Q: What does hybrid DFT (HSE06) give for Zr₆Hf₂ON (No. 225) (under uniaxial strain of +1% in the [110] direction)?
A: The calculated energy band gap is 0.00 eV.